DFT results

Ag2POF5 (space group No. 44)
functional: GGA-PBEsol
remark: doubtful: two programs disagree under PBEsol
hole eff. mass (directional harmonic avg.): 7.558 m_e

Mo2VSi2 (space group P4/mbm)
functional: GGA-PBEsol
average DOS within approximately ±0.2 eV of the Fermi level: 0.826 states/eV per atom

MnScF5 (space group No. 15)
functional: HSE
maximum site-projected spin moment: 4.383 Bohr magnetons

Fe6GaTl (space group P4/mmm), +0.75% biaxial strain in the (001) plane
functional: GGA-PBEsol
lattice parameter a: 3.771 Å
c-axis lattice parameter: 7.132 Å
volumetric mass density: 9.975 g/cm^3
average nearest-neighbor distance: 2.550 Å
shortest center-to-vertex distance in the Tl coordination polyhedron: 2.666 Å
distance from Tl to its farthest first-shell neighbor: 2.681 Å

Ru2Mg2O7 (space group No. 227)
functional: SevenNet-0 (machine-learned potential)
remark: without LO-TO splitting
highest optical phonon frequency at Γ: 689 cm⁻¹

InB5P3As3 (space group No. 8), [100], [010] shear strain component = +3%
functional: r²SCAN
average DOS within approximately ±0.4 eV of the Fermi level: 0.111 states/eV per atom
strain-induced change in total energy: 3.613 meV atom⁻¹
τ: 2.636 GPa

PdMnO4 (space group No. 12)
functional: r2SCAN+D3(BJ)
maximum site-projected spin moment: 2.924 Bohr magnetons

beta-iron disilicide
functional: DFT-LDA
calculated E_gap: 0.7 eV
expt.: band gap = 0.85 eV (orthorhombic β, 298 K, direct)